{"formula": "orthorhombic ordered CdSe0.6Te0.4", "sg": "Imm2", "case": "under biaxial strain of -1.6% in the (010) plane", "xc": "bond-order (force field)", "minimum optical phonon frequency ω_min at the Γ point (imaginary modes negative) [1/cm]": 38.49}
{"formula": "LaBiAl2O6", "sg": "R3", "xc": "LDA", "minimum optical phonon frequency ω_min at the Γ point (imaginary modes negative) [1/cm]": 85.46}
{"formula": "rhombohedral Ga4AlN2As3", "sg": "R3m", "case": "(0001) biaxial strain, ε_∥ = +1%, ε_⊥ = 0", "xc": "r2SCAN", "minimum optical phonon frequency ω_min at the Γ point (imaginary modes negative) [1/cm]": 50.07}
{"formula": "orthorhombic Ti2VC3", "sg": "Immm", "xc": "r2SCAN", "E_form [eV atom⁻¹]": -0.90}
{"formula": "trigonal Li3Nb2BiO9", "sg": "P-3m1", "xc": "B3PW91", "theoretical E_g [eV]": 3.38}
{"formula": "moissanite-6H (SiC)", "xc": "HSE06", "theoretical min. direct gap [eV]": 4.127, "observed": "SiC (cubic, F-43m): smallest direct gap 6.0 eV (300 K)"}
{"formula": "trigonal BaTiP2O8", "sg": "P-3m1", "xc": "LDA", "theoretical E_g [eV]": 2.50, "observed": "BaTiP2O8 (phase not stated): band gap 3.8 eV (298 K)"}
{"formula": "cubic Ba2AlSbO6", "sg": "Fm-3m", "xc": "PBEsol", "remark": "doubtful", "m_h* (harmonic average over directions) [m0]": 0.932}